DFT results

Task: estimate the GFN1-xTB (tight binding) result for GeSi5C6 (space group P3m1).
Answer: hole mass (harmonic mean over directions) 1.048 m_e